First-principles data

Crystal; Space group; Case; Theory; Remark; Result; expt.
Bi2Te3 (dibismuth tritelluride); #166; under biaxial strain of +2% in the (0001) plane, other dimensions fixed; PBE+D3(BJ); doubtful: the gap is so narrow that the bands may be inverted; hole mass (harmonic mean over directions) 0.083 m_e; unstrained Bi2Te3 (R-3m): hole mass = 0.21 m_e (300 K)
TiW; #65; -3% [010] uniaxial strain; r2SCAN; -; "density of states within about 0.2 eV of the Fermi level 1.323 states/eV per atom; mean Fermi velocity 4.108 10⁵ m/s; energy relative to the unstrained cell 12.56 meV/atom; uniaxial stress, positive in tension -7.928 GPa"; -
BiScO3 (bismuth scandium oxide); #99; -; LDA; doubtful: it includes the strain energy of another functional's geometry; energy of formation -2.60 eV/atom; -
monoclinic Ba2BiTaO6; -; -1.5% (100) biaxial strain; PET-OMAD-S (machine-learned potential); -; "energy relative to the unstrained cell 6.232 meV/atom; mean in-plane stress, positive in tension -4.331 GPa"; -